DFT results

DFT (r2SCAN) gives monoclinic Hg1 Mg2 Se1 Te4 Zn2 (space group #8) a minimum distance from Mg to its nearest neighbors of 2.557 Å and a longest Mg bond length in the first coordination shell of 2.789 Å.